1. breakup of surface-bound CH₃OH into adsorbed CH₃ and OH fragments on the (110) face of molybdenum already carrying 4.5 N(CH₃)₂ per square nanometer, A = 1.12 nm²: harmonic transition-state theory on RPBE//rev-vdW-DF2 (remark: the layer rearranges into a higher form than its reference, and a lower one may exist; only an estimate, as no saddle converged) lg(k_rev/s⁻¹) at 300 °C, site-normalised, unit coverages -3.6, log₁₀ of the reaction probability per gas-surface collision at 300 °C, without blocking by the layer -16.1
2. reaction Ir(CH2CHCHCH2)(Cp)* → Ir(cyclo[CCHCHCHCH])(CH2CHCHCH2)* + H* on Ir(100): harmonic transition-state theory on optB88-vdW//rev-vdW-DF2 (remark: the same calculation in rev-vdW-DF2 missed its lab check on barriers; an adsorbate's ring lies on the surface, and has nearly left its metal) lg(k_rev/s⁻¹) at 300 °C, site-normalised, unit coverages -27.7